Calculated properties

Formula, Space group, System, Method, Remark, Result
AuCu2Sn3, P-3m1, "(10-10) surface, 7.3 Å film", HSE12s, -, density of states within about 0.2 eV of the Fermi energy 0.451 states/eV per atom
Br2Cl4Cs2Ir, I4/mmm, -, rMS-RPBEl, -, density of states within about 0.2 eV of the Fermi energy 0.790 states/eV per atom; spin polarization ratio near the Fermi energy -89.80 %; highest spin moment of any atom 0.622 Bohr magnetons
CaMnSb2, P4/nmm, "(101)-oriented surface, t_film = 7.9 Å", PBEsol+SOC, not the ground state, surface energy γ 0.59 J m-2
C2TaV, P4mm, "neutral antisite vanadium on the Ta sublattice (site 2 of 3), 48 atoms per supercell, pure elements as reference", PET-OMat-S (machine-learned potential), -, formation energy 0.38 eV